Ag₉InGa₂ intermetallic (space group P4/mmm) by DFT (r2SCAN) => average Ag Bader charge -0.11 e, average In Bader charge 0.44 e, average Ga Bader charge 0.26 e
Y₂Mg₅ intermetallic (space group Ibam) by DFT (r2SCAN) => average Y Bader charge 1.12 e, average Mg Bader charge -0.45 e
TaNiRh intermetallic (space group P6₃/mmc) by DFT (r2SCAN) => average Ta Bader charge 1.47 e, average Ni Bader charge -0.65 e, average Rh Bader charge -0.83 e
KTl₂AcBr₆ (potassium thallium actinium bromide) (space group P2₁/c) by r²SCAN+rVV10 => average K Bader charge 0.84 e, average Tl Bader charge 0.70 e, average Ac Bader charge 2.16 e, average Br Bader charge -0.73 e
Cu₂Au₂Zn₃ intermetallic (space group R3̄m) by DFT (r2SCAN) => average Cu Bader charge 0.14 e, average Au Bader charge -0.74 e, average Zn Bader charge 0.40 e
Ba₂PtZn₆ intermetallic (space group P3̄m1) by DFT (r2SCAN) => average Ba Bader charge 1.19 e, average Pt Bader charge -1.33 e, average Zn Bader charge -0.17 e
SmIr2P2 (space group P4/nmm) by DFT (r2SCAN) => average Sm Bader charge 1.66 e, average Ir Bader charge -0.63 e, average P Bader charge -0.20 e
Ba₃In₂As₄ (barium indium arsenide) (space group C2/c) by r²SCAN+rVV10 => average Ba Bader charge 1.35 e, average In Bader charge 0.68 e, average As Bader charge -1.35 e
Pb₂MgSnS₅ (lead magnesium tin sulfide) (space group Cmc2₁) by r²SCAN+rVV10 => average Pb Bader charge 1.09 e, average Mg Bader charge 1.70 e, average Sn Bader charge 1.56 e, average S Bader charge -1.09 e
C₂₈H₂₈Cl₂Sn₂ (space group P1̄) by r²SCAN+rVV10 => average Sn Bader charge 1.67 e, average C Bader charge -0.12 e, average H Bader charge 0.05 e, average Cl Bader charge -0.67 e
Hf₄Co₇Si₆ (hafnium cobalt silicide) (space group Im3̄m) by DFT (r2SCAN) => average Hf Bader charge 1.72 e, average Co Bader charge -0.68 e, average Si Bader charge -0.35 e
Ti₃VPd₁₂ intermetallic (space group P4/mmm) by DFT (r2SCAN) => average Ti Bader charge 1.59 e, average V Bader charge 1.25 e, average Pd Bader charge -0.50 e
AgZn6Ga5 (space group Pmmm) by DFT (r2SCAN) => average Ag Bader charge -0.41 e, average Zn Bader charge 0.07 e, average Ga Bader charge 0.00 e
NiPt3Al4 (space group R3) by DFT (r2SCAN) => average Ni Bader charge -0.98 e, average Pt Bader charge -2.46 e, average Al Bader charge 2.09 e
Cs2CrH4F10 (space group P21/c) by r²SCAN+U => average Cs Bader charge 0.96 e, average Cr Bader charge 2.33 e, average H Bader charge 0.75 e, average F Bader charge -0.72 e
MnNi₂Zn intermetallic (space group Fm3̄m) by DFT (r2SCAN) => average Mn Bader charge 0.62 e, average Ni Bader charge -0.39 e, average Zn Bader charge 0.16 e
Y₃CrAl₃Si₂ (yttrium chromium aluminum silicide) (space group P6̄2m) by DFT (r2SCAN) => average Y Bader charge 1.53 e, average Cr Bader charge -0.87 e, average Al Bader charge 0.33 e, average Si Bader charge -2.36 e
Rb₂Ni₃F₈ (rubidium nickel fluoride) (space group C2/m) by r²SCAN+U => average Rb Bader charge 0.92 e, average Ni Bader charge 1.48 e, average F Bader charge -0.78 e
enargite-type Cu₃PS₄ by DFT (r2SCAN) => average Cu Bader charge 0.56 e, average P Bader charge 1.23 e, average S Bader charge -0.73 e
CaIr₂Ge₄ (calcium iridium germanide) (space group Pnma) by DFT (r2SCAN) => average Ca Bader charge 1.36 e, average Ir Bader charge -1.16 e, average Ge Bader charge 0.24 e
SrPd3Sn (space group Imma) by DFT (r2SCAN) => average Sr Bader charge 1.46 e, average Pd Bader charge -0.60 e, average Sn Bader charge 0.34 e
Ti₃RhAl₂N (titanium rhodium aluminum nitride) (space group Fd3̄m) by DFT (r2SCAN) => average Ti Bader charge 1.31 e, average Rh Bader charge -3.82 e, average Al Bader charge 0.89 e, average N Bader charge -1.91 e
Cu2SBr2 (space group C2/m) by DFT (r2SCAN) => average Cu Bader charge 0.64 e, average S Bader charge -0.28 e, average Br Bader charge -0.50 e
Hf2ZrMn (space group Cmcm) by DFT (r2SCAN) => average Hf Bader charge 0.35 e, average Zr Bader charge 0.69 e, average Mn Bader charge -1.38 e
In₂Ta₃Cl₉ (indium tantalum chloride) (space group C2/m) by r²SCAN+rVV10 => average In Bader charge 0.81 e, average Ta Bader charge 1.43 e, average Cl Bader charge -0.66 e
IrZnBi intermetallic (space group I4/mmm) by DFT (r2SCAN) => average Ir Bader charge -0.93 e, average Zn Bader charge 0.45 e, average Bi Bader charge 0.48 e
Y₂Hf₂N₃ (yttrium hafnium nitride) (space group C2/m) by DFT (r2SCAN) => average Y Bader charge 1.69 e, average Hf Bader charge 1.30 e, average N Bader charge -1.99 e
SrPb₂PuO₆ (strontium lead plutonium oxide) (space group C2/m) by r²SCAN+U => average Sr Bader charge 1.65 e, average Pb Bader charge 1.32 e, average Pu Bader charge 2.66 e, average O Bader charge -1.16 e
Sc₃Co₂IrSn₃ intermetallic (space group P6̄2m) by DFT (r2SCAN) => average Sc Bader charge 1.53 e, average Co Bader charge -1.04 e, average Ir Bader charge -1.61 e, average Sn Bader charge -0.30 e
La₃Co₄Al₄ intermetallic (space group I4̄3m) by DFT (r2SCAN) => average La Bader charge 1.23 e, average Co Bader charge -1.59 e, average Al Bader charge 0.67 e
CrFeB (chromium iron boride) (space group Fmmm) by DFT (r2SCAN) => average Cr Bader charge 0.66 e, average Fe Bader charge 0.22 e, average B Bader charge -0.88 e
Sc₃Mg₅ intermetallic (space group Im3̄m) by DFT (r2SCAN) => average Sc Bader charge 0.82 e, average Mg Bader charge -0.49 e